Computed values

We ran vdW-DF-cx on Ge2BiSbS5 [Cm] (remark: doubtful: it includes the strain energy of another functional's geometry) and found that its energy of mixing from Ge2Sb2S5 and Ge2Bi2S5 in the Cm structure is 4.256 meV/atom.